| formula | symmetry | method | result |
|---|---|---|---|
| orthorhombic Fe2OCl2 | Fddd, orthorhombic | r2SCAN+U | energy above hull (E_hull) 15 meV/atom; crystallographic density Dx 3.88 g/cm^3 |
| triclinic ScPSe3S | P-1, triclinic | r2SCAN+rVV10 | calculated energy gap 1.26 eV |
| Ag2Au4Ga3 | Cmce | r2SCAN meta-GGA | real permittivity ε′ at 633 nm -17; ε2 at 633 nm 16 |
| tetragonal Ca2Ir4GaP3 | P-4m2, tetragonal | r2SCAN meta-GGA | unscreened Drude plasma energy 3.48 eV; minimum principal-axis bare plasma energy ħω_p,min 2.02 eV; lowest-energy plasmon 19.76 eV; −Re(ε)/Im(ε) at a wavelength of 633 nm 0.17; opaque-surface solar absorptance α_sol 44 %; daylight transmission at 10 nm thickness 31 % |
| cubic ScCoIrSn | F-43m, cubic | r2SCAN meta-GGA | net magnetization 0.00 μB/atom |
| Cs2TbDyS4 | P-3m1 | r2SCAN+rVV10 shifted to the HSE06 gap | zero-frequency electronic refractive index 2.18; electronic dielectric constant 4.76; n at 589 nm 2.28; Δn (long-wavelength limit) 0.054; birefringence value (Δn) at λ = 589 nm 0.067; Abbe's number 16 |
| cubic Ca2Rh2O7 | Fd-3m, cubic | HSE06 hybrid DFT | largest sphere-integrated Rh moment magnitude 0.86 Bohr magnetons; largest sphere-integrated O moment magnitude 0.26 Bohr magnetons |
| Ca3Fe2Ge4 | C2/m | r2SCAN meta-GGA | mean atoms-in-molecules (AIM) charge on Ca 1.37 e; mean atoms-in-molecules (AIM) charge on Fe 0.06 e; mean atoms-in-molecules (AIM) charge on Ge -1.06 e |